First-principles data

CsCdBr3 (caesium cadmium bromide) [P63/mmc], neutral Cd_{i}, 30-atom supercell, elemental reference states | PBEsol | E_form 1.62 eV
InCu3O2 [Ibam], neutral Cu-on-In antisite, 36-atom cell | r2SCAN | greatest distance moved by any host atom 0.486 Å
Cs2ThI6 (cesium thorium iodide) [Fm-3m], (111) facet, 6.9 Å thin film | HSE03 | valence band maximum below the vacuum level 6.52 eV
HfZr2TiN2 (hafnium zirconium titanium nitride) [Amm2], (010) facet, 15.2 Å thin film | MACE-MPA-0 (machine-learned potential) | surface energy per unit area 1.95 J m-2